First-principles data

Q: What does DFT-PBEsol give for ZrS2 [P21/c, #14] ((010) in-plane biaxial strain of -1.6%)?
A: The directionally averaged hole effective mass (harmonic mean) is 0.424 m_e, the E_strained − E_unstrained is 3.076 meV per atom and the average of the two in-plane principal stresses (tension taken as positive) is -1.370 GPa.